Calculations on YPdHgGe2 (space group I-4m2, no. 119) with GGA-PBEsol yield a formation energy of -0.5 eV/atom. Calculations on TiRuCoP2 (space group I-4m2, no. 119) with AM05 yield a density of states within about 0.2 eV of the Fermi level of 0.536 states/eV per atom.